compound & symmetry & system & method & result \\
\hline
Sb$_6$S$_2$Se$_2$Te$_5$ & P$\bar{1}$ & neutral Se antisite on the Sb site (next to 1 S), 30 atoms per supercell & rVV10 & largest displacement of a host atom 0.339 Å \\
SrPtPdO$_6$ & P312 & - & SevenNet-0 (machine-learned potential) & second-order elastic constant C$_{44}$ 30.39 GPa; VRH Poisson's ratio 0.358; longitudinal sound velocity v$_l$ (polycrystalline) 4.561 km/s; transverse wave speed c$_T$ in a polycrystalline solid 2.143 km/s; Debye temperature from elastic wave velocities 294.5 K \\